First-principles data

formula  symmetry  method  remark  photon energy at which the direct absorption coefficient reaches 1 μm⁻¹ [eV]  calculated excess of the optical onset over the energy gap [eV]  photon energy at which the direct absorption coefficient reaches 10 μm⁻¹ [eV]  coefficient of direct absorption for 589 nm light [per μm]  photovoltaic efficiency limit of a 0.5 μm film from direct optical transitions [%]
CsMgCl3·6H2O  C2/c  r2SCAN shifted to the HSE06 gap  -  6.70  0.29  7.45  0.00  0.0
CsRbCl2F8  I-4  r2SCAN shifted to the HSE06 gap  -  5.51  0.22  5.97  0.00  0.0
Mg5I2O12  P1  r2SCAN shifted to the HSE06 gap  -  4.86  0.37  5.34  0.00  0.0
CsTlCuF6  Imma  r2SCAN shifted to the HSE06 gap  -  3.46  0.32  3.57  0.00  1.3
cesium lithium yttrium bromide (Cs2LiYBr6)  R-3m  r2SCAN+rVV10 shifted to the HSE06 gap  -  5.50  0.21  5.64  0.00  0.0
TbHoSi2O7  C2  r2SCAN shifted to the HSE06 gap  4f levels left out  7.23  0.71  7.71  0.00  0.0
Sr2MgPuO6  P2_1/c  r2SCAN shifted to the HSE06 gap + SOC  -  3.75  0.08  5.35  0.00  0.4
K3Li3MgBr8  R-3m  r2SCAN+rVV10 shifted to the HSE06 gap  -  5.49  0.03  6.47  0.00  0.0
C10H9Cl2NO3  P-1  r2SCAN+rVV10 shifted to the HSE06 gap  -  4.84  0.02  4.84  0.00  0.0
C18H14FNO3S  P-1  r2SCAN+rVV10 shifted to the HSE06 gap  -  4.33  0.11  4.90  0.00  0.0
RbK2InCl4  P2/m  r2SCAN+rVV10 shifted to the HSE06 gap  -  4.40  0.13  4.57  0.00  0.0
C11H11Br2NO5  P-1  r2SCAN+rVV10 shifted to the HSE06 gap  -  3.12  0.10  3.84  0.00  2.0
Sc3SbO7  C222_1  r2SCAN shifted to the HSE06 gap  -  5.73  0.51  6.03  0.00  0.0
C15H17Cl2NO2  P-1  r2SCAN+rVV10 shifted to the HSE06 gap  -  3.63  0.12  4.86  0.00  0.7
HgThV2O8  I-4m2  r2SCAN shifted to the HSE06 gap  -  4.21  0.09  4.72  0.00  0.0
CmVO4  I41/amd  r2SCAN shifted to the HSE06 gap  -  4.34  0.13  4.88  0.00  0.0
GdHS  P63/mmc  r2SCAN shifted to the HSE06 gap  -  3.27  0.41  3.78  0.00  2.1
Li5TlO4  P4_2/nmc  r2SCAN shifted to the HSE06 gap  -  3.36  0.06  3.68  0.00  1.9
C16H20Mo6N6O22Zn  P-1  r2SCAN+rVV10 shifted to the HSE06 gap  -  3.80  0.20  4.12  0.00  0.3
C14H28CdN2O12S2  P-1  r2SCAN+rVV10 shifted to the HSE06 gap  -  5.42  0.23  5.49  0.00  0.0
EuAl2Se2S2  Cccm  r2SCAN+rVV10 shifted to the HSE06 gap  -  3.26  0.17  6.56  0.00  2.3
Na2SrVO(PO4)2  Pnma  r2SCAN+U shifted to the HSE06 gap  -  4.17  0.13  6.20  0.00  0.0
GdYI6  C2  r2SCAN+rVV10 shifted to the HSE06 gap  -  3.57  0.21  4.19  0.00  1.0
Na3Y3PtO8  R-3m  r2SCAN shifted to the HSE06 gap  -  4.13  0.57  5.21  0.00  0.0